Calculated properties

formula & space group & expt. & theory & calculated direct gap Eg^dir [eV] \\
\hline
H2Na2O & Pmn2_1 & - & GGA-PBE & 3.59 \\
alpha-AgGaO2 & R-3m & AgGaO2 (β, cristobalite structure, Pna21): band gap = 2.18 eV & r2SCAN+rVV10 & 2.34 \\
AgCs3Pb4 & Pmmn & - & HSE & 1.24 \\
LaMnON & R-3m & - & r²SCAN & 1.53 \\